Calculated properties

Calculations on potassium lead tribromide (Cmcm) with DFT-r2SCAN yield a D$_{calc}$ of 4.610 g cm⁻³, a ⟨d$_{NN}$⟩ of 3.080 Å, a unit-cell parameter a of 4.392 Å, a cell parameter along the b axis of 14.39 Å, a lattice parameter c of 11.07 Å and an avg. distance from K to its 8 NNs of 3.476 Å. With DFT-HSE06, we obtain for Sc3Ga5N8 (I-4m2) a D$_{calc}$ of 4.932 g cm⁻³, a ⟨d$_{NN}$⟩ of 1.987 Å, a unit-cell parameter a of 6.573 Å, a lattice parameter c of 9.281 Å, an avg. distance from Sc to its 4 NNs of 2.067 Å and an avg. distance from Ga to its 4 NNs of 1.980 Å. With DFT-r2SCAN, we obtain for NbVB$_{2}$ (I4$_{1}$md) a D$_{calc}$ of 6.697 g cm⁻³, a ⟨d$_{NN}$⟩ of 2.078 Å, an avg. distance from V to its 7 NNs of 2.334 Å and an avg. distance from Nb to its 7 NNs of 2.372 Å. With DFT-r2SCAN, we obtain for V$_{2}$MoWPd$_{8}$ (I4/mmm) a D$_{calc}$ of 11.64 g cm⁻³, a ⟨d$_{NN}$⟩ of 2.695 Å, a unit-cell parameter a of 3.867 Å, a lattice parameter c of 23.53 Å, an avg. distance from W to its 12 NNs of 2.744 Å and an avg. distance from Mo to its 12 NNs of 2.744 Å. Calculations on La$_{4}$PtCu$_{3}$ (Pmm2) with DFT-r2SCAN yield a D$_{calc}$ of 7.742 g cm⁻³, a ⟨d$_{NN}$⟩ of 2.897 Å, a unit-cell parameter a of 3.989 Å, a cell parameter along the b axis of 4.594 Å, a lattice parameter c of 11.02 Å and an avg. distance from La to its 7 NNs of 3.114 Å. Calculations on La$_{4}$SnPbO$_{10}$ (P2/m) with DFT-HSE06 yield a D$_{calc}$ of 7.851 g cm⁻³, a ⟨d$_{NN}$⟩ of 2.237 Å, a unit-cell parameter a of 6.589 Å, a cell parameter along the b axis of 3.416 Å, a lattice parameter c of 9.790 Å and a β (conventional cell) of 91.07 °. With DFT-PBEsol, we obtain for Pt2Co3Cu3 (C222) a D$_{calc}$ of 13.03 g cm⁻³, a ⟨d$_{NN}$⟩ of 2.551 Å, a unit-cell parameter a of 5.108 Å, a cell parameter along the b axis of 7.392 Å, a lattice parameter c of 5.112 Å and an avg. distance from Cu to its 12 NNs of 2.575 Å. Calculations on Ni$_{4}$BC (I422) with DFT-r2SCAN yield a D$_{calc}$ of 8.405 g cm⁻³, a ⟨d$_{NN}$⟩ of 2.091 Å, an avg. distance from B to its 10 NNs of 2.107 Å and an avg. distance from C to its 10 NNs of 2.107 Å. Calculations on Co2NiAu6Ga6 (R3) with DFT-r2SCAN yield a D$_{calc}$ of 11.89 g cm⁻³, a ⟨d$_{NN}$⟩ of 2.467 Å, a unit-cell parameter a of 7.356 Å, a lattice parameter c of 15.88 Å, an avg. distance from Co to its 8 NNs of 2.548 Å and an avg. distance from Ni to its 8 NNs of 2.613 Å. Calculations on CdHgZn$_{6}$Te$_{3}$Se$_{5}$ (Cm) with DFT-r2SCAN yield a D$_{calc}$ of 5.825 g cm⁻³, a ⟨d$_{NN}$⟩ of 2.534 Å, a unit-cell parameter a of 28.73 Å, a cell parameter along the b axis of 4.199 Å, a lattice parameter c of 7.240 Å and a β (conventional cell) of 104.6 °. Calculations on In3AlN2AsP (P1) with DFT-r2SCAN yield a D$_{calc}$ of 4.891 g cm⁻³, a ⟨d$_{NN}$⟩ of 2.161 Å, a unit-cell parameter a of 7.291 Å, a cell parameter along the b axis of 7.293 Å, a lattice parameter c of 8.278 Å and an avg. distance from As to its 4 NNs of 2.580 Å. Calculations on Mg$_{6}$CoNiAu$_{4}$ (I4/mmm) with DFT-r2SCAN (remark: doubtful: the cells may be in different spin or electronic states, so their differences needn't come from the stated change) yield a D$_{calc}$ of 8.902 g cm⁻³, a ⟨d$_{NN}$⟩ of 2.751 Å and an avg. distance from Co to its 8 NNs of 2.701 Å.